DFT results

[rev-vdW-DF2] AlH₃(N(CH₃)₃) adsorbed on the (0001) surface of ruthenium precovered with 5.9 Cl per nm², 1.02 nm² surface supercell (remark: this method missed its lab check on clean surfaces; it may split as it lands): change in adsorption energy from the clean surface (positive if weaker) = 0.68 eV
[ωB97M-V//r²SCAN+rVV10] F-covered monoclinic ZrO₂(-111), 18.0 F atoms/nm², reaction Zr* + 4 F* + TMEDA(g) → Zr vacancy + ZrF4(TMEDA)(g) (TMEDA = tetramethylethylenediamine) at a top Zr atom (originally bonded to 6 F; already out on the surface, 6.4 Å from its lattice site), restructured surface, 1.33 nm² supercell (remark: not checked against measurements; the surface has many rebuilt forms, and lower ones may exist; the surface is metastable, as it has a lower form): overall reaction energy per atom removed = 0.46 eV
[r2SCAN] cubic titanium carbide (space group Fm-3m, no. 225), one S atom captured by the C monovacancy, S uptake from H₂S with H₂ evolution, at a site bordered by 6 Ti, counting the cost of creating the vacancy by moving one C to its elemental phase (remark: not checked against measurements): solution energy (without zero-point energy) = -0.07 eV, solution energy (with zero-point energy) = -0.13 eV
[r²SCAN on r²SCAN+rVV10 geometries] amorphous HfO₂ with 6.7 OH groups/nm², surface O atom (bonded to H and 2 Hf, and to Ta of the adsorbate; 2.4 Å below the adsorbate-free surface's top heavy atom) beside intact adsorbed TaF5, adsorbed at an areal density of 0.84/nm² (remark: one small patch, and a learned potential made the glass): Bader charge of O (ground state) = -1.31 e, Bader charge of O (with the core hole, counting its charge) = -0.85 e
[r²SCAN+rVV10] Se-site Pt in free-standing InSe single layer (remark: not checked against measurements): formation energy when neutral (from fcc Pt and solid Se) = 2.44 eV
[DD-r²SCAN] β-gallium oxide, Hf–H defect pair (Hf_Ga–Hᵢ), ground-state configuration in each charge state (remark: the pair may not be bound; not checked against measurements): lowest principal value of the elastic dipole (positive if it expands the crystal) (charge +2, Fermi level at the valence band top) = 11.9 eV, middle principal value of the elastic dipole (positive if it expands the crystal) (charge +2, Fermi level at the valence band top) = 14.2 eV, highest principal value of the elastic dipole (positive if it expands the crystal) (charge +2, Fermi level at the valence band top) = 15.7 eV
[ωB97M-V/C-PCM//B3LYP-D4] aqueous In-O scission with HF as the etching species (InCl₂(H₂O)-OIn(OH)₂(H₂O) cluster for In₂O₃), 3 extra explicit H2O, [etchant] = 1 M, incoming ligand coordinates to the metal first (remark: this method missed its lab check; includes the metal's uptake of water; the metal may hold too few waters; forms with a further bridge, which can be much lower, were left out): Gibbs energy of the reactant complex relative to the separated reactants (25 °C) = -81.2 kJ/mol, Gibbs energy of the first transition state relative to the separated reactants (In-F forms, 25 °C) = -65.6 kJ/mol, Gibbs energy of the intermediate relative to the separated reactants (with the bond whole and a new group other than water on the metal, 25 °C) = -111.6 kJ/mol, Gibbs energy of the second transition state relative to the separated reactants (In-O breaks, 25 °C) = -71.7 kJ/mol, Gibbs energy of the product complex relative to the separated reactants (25 °C) = -82.6 kJ/mol
[PBEsol on r²SCAN geometries] single interstitial P atom in a-Ru₈₀P₂₀, largest-void insertion with ionic relaxation, mean of the per-site values (remark: not checked against measurements; a learned potential made the glass): solution energy (against bulk P) = -0.84 eV
[r²SCAN on HSE06 geometries] monoclinic zirconia (space group P2₁/c, no. 14), Cl–Sr defect pair (Cl_O–Sr_Zr), charge -2, spin 1/2, on the O site with 3 Zr at a mean 2.09 Å, about C1 symmetry, nucleus: Zr with 6 O at 2.03 to 2.30 Å and 1 Cl at 2.49 Å, with the most spin (remark: hardly checked against measurements for such a metal; much of the isotropic part may be the PAW potential's error; the isotropic part is numerically unsure by about 3 MHz; the orbital term is left out, and may be large; the isotropic part lacks core polarization; in a test radical the isotropic part was over 25% off the all-electron value): isotropic ⁹¹Zr hyperfine coupling a = 46.2 MHz
[PBEsol] otherwise adsorbate-free Si(001)(2×1), band of the antisymmetric Ge-Si stretch of SiH bonded to two Ge and Si (mixed with the motion of the slab's own bonds; one mode per cell) at the reacting site after the step SiH2* → SiH* + H* (bridging neighbouring atoms of two dimers in one row (Ge and Ge)), 2.4 nm² supercell (remark: the product may have lower forms): mean length of the stretching bonds = 2.404 Å
[ωB97M-V/SMD//B3LYP-D4] first transition state in the aqueous cleavage of the Si-H bond of SiH(CH3)2-H (a cluster model of hydrogen-rich SiC or SiCO) by F⁻, 3 further explicit waters, etchant at 1 mol/L, associative path; at this point: Si-F forms: Si-H Wiberg bond order (bond to the leaving group) = 0.77, intrinsic atomic orbital charge on the central Si = 1.07 e, intrinsic atomic orbital charge on the leaving H = -0.29 e, Si-F Wiberg bond order (forming bond) = 0.18
[B3LYP-D4/C-PCM] the second transition state in the aqueous cleavage of the Si-N bond of Si(OH)F2-NHSiH3 (a cluster model of silicon nitride) by HF with H3PO4, 3 further explicit waters, etchant at 1 mol/L, its parts already together, associative path; at this point: H transfer: Si-N distance (bond to the leaving group) = 1.783 Å, magnitude of the imaginary frequency = 916 cm-1